CsRbPdSe2 [C2/m, no. 12], C2/m-type order, 36% pairs of dissimilar atoms by DFT-LDA (remark: doubtful: it includes the strain energy of another functional's geometry) → energy per atom referenced to the C2/m-ordered phase with 71% unlike pairs -3.851 meV atom⁻¹